Compound  Space group  System  Theory  Result
spinel MgTi2O4  -  +1% strain applied along the [001] axis  HSE06  lowest Γ-point phonon frequency excluding acoustic modes (imaginary reported as negative) -78.40 1/cm
HfCo2Ga  Fm-3m  -  MACE-MPA-0 (machine-learned potential)  lowest Γ-point phonon frequency excluding acoustic modes (imaginary reported as negative) 183.4 1/cm
trigonal mercury telluride  #154  shear strain of +1.2% between the [11-20] and [0001] directions  r²SCAN  lowest Γ-point phonon frequency excluding acoustic modes (imaginary reported as negative) 20.65 1/cm
tetragonal Be2Cd3Te5  #119  -  GGA-PBEsol  lowest Γ-point phonon frequency excluding acoustic modes (imaginary reported as negative) 29.26 1/cm; average electronic part of the relative permittivity 8.415; direction-averaged n(0) 2.901
tetragonal TaTiRu3Co3  #99  -  SevenNet-0 (machine-learned potential)  lowest Γ-point phonon frequency excluding acoustic modes (imaginary reported as negative) 90.65 1/cm
hexagonal CsKPdGe2  #187  +2% (10-10) biaxial strain, out-of-plane dimension fixed  r²SCAN  lowest Γ-point phonon frequency excluding acoustic modes (imaginary reported as negative) 22.11 1/cm
cubic Zn3NF3  #221  -  GGA-PBEsol  lowest Γ-point phonon frequency excluding acoustic modes (imaginary reported as negative) 106.2 1/cm; average electronic part of the relative permittivity 4.171; average lattice thermal conductivity at room temperature 5.145 W/(m·K); mean phonon thermal conductivity κph at room temperature, excluding phonon-isotope scattering 5.178 W/(m·K); direction-averaged n(0) 2.042; refractive index difference ne − no 0.000
triclinic AgMgVSO3  #1  -  GGA-PBEsol  lowest Γ-point phonon frequency excluding acoustic modes (imaginary reported as negative) 58.84 1/cm
CsNbCl6  R-3  at 8 GPa  GGA-PBEsol  lowest Γ-point phonon frequency excluding acoustic modes (imaginary reported as negative) 84.95 1/cm
tetragonal MgZn2SSe2  #119  -  PET-OMAD-S (machine-learned potential)  lowest Γ-point phonon frequency excluding acoustic modes (imaginary reported as negative) 60.29 1/cm
TaHfS3Se  P3m1  on the lattice of VHfS3Se  rVV10  lowest Γ-point phonon frequency excluding acoustic modes (imaginary reported as negative) 28.98 1/cm
monoclinic Ba2SrMg2As4  #12  -  PET-OMAD-S (machine-learned potential)  lowest Γ-point phonon frequency excluding acoustic modes (imaginary reported as negative) 73.38 1/cm